| Formula | Symmetry | Case | Theory | Remark | Result |
|---|---|---|---|---|---|
| triclinic C9H6FNO3Te | P-1 | - | rVV10 | - | lowest zone-center optical phonon frequency (negative if imaginary) 40.09 1/cm |
| orthorhombic YLuSi2 | Amm2 | - | hybrid DFT (HSE06) | - | lowest zone-center optical phonon frequency (negative if imaginary) 133.4 1/cm |
| orthorhombic Zn6SSe2Te3 | Pmm2 | - | DFT (PBEsol) | - | lowest zone-center optical phonon frequency (negative if imaginary) 40.85 1/cm |
| LaCoAs2 | P4/nmm | - | MACE-MPA-0 (machine-learned potential) | - | lowest zone-center optical phonon frequency (negative if imaginary) -127.4 1/cm |
| triclinic NaC9H7O7 | P-1 | -1.5% strain along [001], no Poisson relaxation | DFT (PBEsol) | doubtful: the cell isn't fully relaxed | lowest zone-center optical phonon frequency (negative if imaginary) 53.90 1/cm; direction-averaged optical dielectric constant 2.722; directionally averaged long-wavelength refractive index 1.650 |
| tetragonal InSn3 | I-42d | - | MACE-MPA-0 (machine-learned potential) | - | lowest zone-center optical phonon frequency (negative if imaginary) 16.34 1/cm |
| NiSi2 | Fm-3m | - | PET-OMat-S (machine-learned potential) | - | lowest zone-center optical phonon frequency (negative if imaginary) 292.0 1/cm |
| Pd5Ni2Sb | I4/mmm | - | DFT (PBEsol) | - | lowest zone-center optical phonon frequency (negative if imaginary) 101.9 1/cm |
| orthorhombic BeZnSeTe | Pmm2 | under biaxial strain of -3% in the (010) plane | DFT (PBEsol) | - | lowest zone-center optical phonon frequency (negative if imaginary) 78.94 1/cm |
| Nb2AgO6 | P-1 | - | PET-OMat-S (machine-learned potential) | - | lowest zone-center optical phonon frequency (negative if imaginary) 91.81 1/cm |
| Mg3Cd2ZnS6 | P3m1 | - | DFT (PBEsol) | - | lowest zone-center optical phonon frequency (negative if imaginary) 30.28 1/cm; direction-averaged optical dielectric constant 5.072; directionally averaged long-wavelength refractive index 2.252 |
| hexagonal Zr3Zn4Si2 | P-62m | - | PET-OMAD-S (machine-learned potential) | - | lowest zone-center optical phonon frequency (negative if imaginary) 106.2 1/cm |